Compound & Symmetry & Theory & Bulk modulus K [GPa] \\
\hline
RbVSe$_{2}$ & I$\bar{4}$m2, no. 119 & PBEsol & 32 \\